one adsorbed Bi atom on an Ag(111) substrate by r²SCAN+rVV10 → nearest Ag neighbor distance in the transition-state geometry of the most favorable hop 2.74 Å, height above the topmost atom of the clean surface at the saddle point of the lowest-barrier hop 2.15 Å, atoms-in-molecules (AIM) charge at the saddle point of the minimum-barrier hop 0.09 e, magnitude of the adatom's Hirshfeld spin moment at the transition state of the lowest-barrier hop 0.00 μ_B